Simulation summary

1. RbAlSe2O8 in P-3m1, no. 164, at 8 GPa: r2SCAN lattice constant a 5.174 Å, lattice constant c 6.926 Å, density 4.120 g/cm³, mean distance to the nearest neighbour 1.735 Å, shortest distance from O to its first shell of neighbours 1.614 Å, longest distance from O to its first shell of neighbours 1.627 Å
2. InAlSe2 in I-42d, no. 122, at 1 GPa: PBEsol volume 25.4 Å³ per atom
3. C10Br8N2 in P21/c, at 3 GPa: r²SCAN+D3(BJ)-ATM calculated band gap 2.38 eV
4. BaAg2GeSe3S in Cm, no. 8: PET-MAD-S 1.6 (machine-learned potential) volume 26.1 Å³ per atom